First-principles data

Calculations on rock-salt DyS with r²SCAN yield a bulk modulus of 106 GPa.
With r²SCAN, we obtain for HfZrO4 in I-4m2 a density ρ of 6.51 g cm⁻³ and a cohesive energy (E_coh) of 7.63 eV per atom.
Calculations on NaCdIn2 in Cmcm with r2SCAN+rVV10 yield a calculated bandgap of 0.00 eV.
With r²SCAN, we obtain for Ag2AuI3 in P3m1 a density ρ of 6.29 g cm⁻³, a signed distance to the hull of all other phases (positive above) of 66 meV/atom and a cohesive energy (E_coh) of 2.33 eV per atom.